DFT results

* SiO2 on the polar faces of 4H-SiC, O atom (bonded to 2 Si at 1.63 to 1.64 Å with an angle of 148°; 5.5 Å into the amorphous SiO2 from the interface at the Si face (0001) of 4H-SiC) in a stack: HSE06 ΔSCF (remark: atoms' shifts narrowly missed their lab check; one small model of the interface) core-level O 1s binding-energy shift (relative to the mean line inside the amorphous SiO2) 0.11 eV
* layer of atomic O on the Al-terminated θ-CuAl2(001) surface, θ_O = 9.6 atoms/nm²: BEEF-vdW on rescaled rev-vdW-DF2 geometries (remark: the same calculation in rev-vdW-DF2 missed its lab check on pure metals; the layer reconstructs the surface, and other reconstructions may be lower) mean adsorption energy per O atom (O taken from gaseous H2O minus H2, negative if exothermic) -2.06 eV
* amorphous Si3N4, surface groups: 4.3 NH2/nm² + 4.3 NH/nm², reaction N-H* + HfCp(NMe2)3 → N-Hf(C5H5)(NMe2)2* + HNMe2 (HfCp(NMe2)3 = (cyclopentadienyl)tris(dimethylamido)hafnium) at a full inhibitor layer of methanesulfonic acid (bound by MeSO3H + NH2* → CH3SO3* + NH3; 3.4 per nm²), surface cell area 1.16 nm², p = 10 Pa: transition-state theory on HSE06-D3(BJ)//r2SCAN+rVV10 (remark: not checked against measurements; a spectator ligand has slipped on or left its metal; from a constrained structure, not a true saddle; its edge-sharing tetrahedra may be unusually reactive; one patch of a glass that a learned potential made; the slab has a lower form; with estimated vibrations) Arrhenius activation energy of the reaction from the adsorbed state (250 °C) 2.55 eV, log10 of the rate constant of the reaction from the adsorbed state in s⁻¹ (250 °C) -13.6, log10 of the reaction probability per collision (250 °C) -26.1
* amorphous 10:1:1 indium-gallium-zinc oxide, O atom (bonded to 3 In; 2.81 Å from the defect) at interstitial H (charge -1; as a hydroxyl; nearest metals In at 2.5 Å, In at 2.6 Å, In at 2.8 Å, In at 2.8 Å and Zn at 3.4 Å): DFT-r2SCAN (remark: not checked against measurements; a learned potential made the glass; it may ionize in a larger cell; metals trap two of the electrons, and in HSE06 such forms are almost never as stable as charge +1; without the cell's charged background, about 0.2 eV higher per unit of positive charge; with the core hole its sign may differ) initial-state O 1s binding-energy shift (relative to its element's mean in the defect-free film) -0.54 eV, initial-state O 1s binding-energy shift (relative to the same atom without the defect) -0.06 eV
* monoclinic ZrO2 (space group P21/c), Rh on Zr's site, net spin 1 μB at charge -4 and 0 μB at charge -5, in a metastable form at charge -4: DD-r2SCAN + one-dimensional multiphonon theory with HSE06 coupling (remark: one charge is never the lowest (negative U); it has rearranged away from the named sites; a lower electronic state was found; one vibration describes it poorly; the repulsion is overstated; such values missed their lab check badly, and real capture can be far faster) direct multiphonon capture cross-section at 300 K (electron capture at charge -4) 1.5e-23 cm²
* single Ir atom on freestanding pristine hexagonal bilayer SiO2, in the ground-state configuration: r2SCAN+rVV10 distance from the sheet's mid-plane 2.37 Å, Bader charge of Ir -0.22 e, Hirshfeld moment of Ir 0.84 μB, net spin moment 1 μB, shortest Ir-O distance 2.00 Å, shortest Ir-Si distance 2.35 Å
* Si3Ge (P-4m2) with a substitutional Al concentration of 3.8×10²⁰/cm³ (1.04% of Si lattice sites), ordered alloy, periodic array of neutral dopants, site beside 2 Si and 2 Ge, at the undoped r2SCAN lattice, site symmetry mm2, no spin-orbit coupling: DFT-r2SCAN (remark: not checked against measurements; another form is close in energy, and other methods may prefer it) shift of the valence band edge on doping (aligned at the host's cores) 0.069 eV, spectral weight kept by the valence band edge 95 %, share of the valence band edge on Al 1.7 %, shift of the conduction band edge on doping (aligned at the host's cores) 0.025 eV, spectral weight kept by the conduction band edge 99 %, share of the conduction band edge on Al 0.4 %
* a 3-atom Al cluster on bare TiN(111), ending in Ti, lowest form found, unreacted with the surface: RPBE (remark: the same calculation in r2SCAN+rVV10 missed its lab check; the program warned about an electronic state; the slab's magnetism may be an artefact) binding energy per atom against isolated adatoms (positive if bound) 0.39 eV, energy to detach one atom as an isolated adatom 0.83 eV
* amorphous 4:2:3 indium-gallium-zinc oxide, O atom (bonded to 2 In and 2 Zn; 3.51 Å from the defect) at interstitial H (charge -1; as a hydroxyl; nearest metals Zn at 2.4 Å, Zn at 2.6 Å, Ga at 2.7 Å, In at 2.8 Å and In at 2.8 Å): DFT-r2SCAN (remark: not checked against measurements; a learned potential made the glass; metals trap two of the electrons, and in HSE06 such forms are almost never as stable as charge +1; without the cell's charged background, about 0.2 eV higher per unit of positive charge; with the core hole its sign may differ) initial-state O 1s binding-energy shift (relative to its element's mean in the defect-free film) 0.02 eV, initial-state O 1s binding-energy shift (relative to the same atom without the defect) 0.17 eV
* gaseous MoHF3⁺, doublet, cation of: trifluorohydridomolybdenum: ωB97X-D3(BJ) largest F-Mo-H angle 100 degrees
* the gas-phase dissociation BCpCl2⁻ → BCl2⁻ + Cp: ωB97M-V//ωB97X-D3(BJ) (remark: not checked against measurements) dissociation energy at 0 K 3.08 eV
* the gas-phase ion-pair formation e⁻ + Ru(allyl)I(CO) → Ru(allyl)I⁻ + CO⁺ + e⁻: r2SCAN-D4//ωB97X-D3(BJ) (remark: not checked against measurements) thermochemical threshold energy at 0 K 14.45 eV
* amorphous 2:1:2 indium-gallium-zinc oxide, 28 Zn atoms, defect-free, melt-quenched sample 1: DFT-r2SCAN (remark: such values missed their lab check; a learned potential made the glass) mean size of the quadrupole coupling C_Q of ⁶⁷Zn (over all) 24.0 MHz, mean size of the quadrupole coupling C_Q of ⁶⁷Zn (over the 21 bonded to 4 O) 22.6 MHz, mean size of the quadrupole coupling C_Q of ⁶⁷Zn (over the 6 bonded to 5 O) 23.4 MHz
* Ir_3/RuO2(110) (clean surface), most stable structure located, not reacted with the substrate: DFT-PBEsol (remark: the same calculation in r2SCAN+rVV10 missed its lab check; rests on an intact structure that is metastable against reacting with the surface; the slab's magnetism may be an artefact) binding energy per atom against isolated adatoms (positive if bound) 1.12 eV
* reaction Mo((CH3)3CN)2Cl2* + Al(CH3)2* → Mo((CH3)3CN)2Cl* + Al(CH3)2Cl* on Mo(110): optB88-vdW//rev-vdW-DF2 (remark: the same calculation in rev-vdW-DF2 missed its lab check; a lower path, on which other bonds change too, may exist; the barrier may be far too high, as the path may not begin at the reactant's lowest pose; further bonds break past the saddle) activation barrier from the separately adsorbed reactants 0.65 eV
* scandium–iridium neutral-atom pair in isolation, lowest electronic state found, classical scattering, repulsive part of the potential, Ir projectile on a stationary Sc target, lab-frame energy: scalar-relativistic r2SCAN (remark: not checked against measurements) nuclear stopping cross section (at 528 eV) 647 eV Å², nuclear stopping cross section (at 1583 eV) 1280 eV Å², nuclear stopping cross section (at 5276 eV) 2450 eV Å², nuclear stopping cross section (at 15827 eV) 3930 eV Å²